Computed values

formula, space group, case, theory, remark, result
MnPd5Si, No. 123, biaxially strained by +1.2% in the (001) plane, TPSS, -, cell volume per atom 15 Å3/atom
C4H4GaI3N2, No. 2, biaxially strained by -0.8% in the (001) plane, LDA, doubtful, hole eff. mass (directional harmonic avg.) 1.929 m_e